With PBEsol, we obtain for In2Ge2Ga2Te3Se3 (Amm2, No. 38) (remark: doubtful: the cell and its end members may not have kept one structure) a ΔH_mix relative to InGeGaTe3 (I4mm) and InGeGaSe3 (I4mm) of 15.97 meV/atom.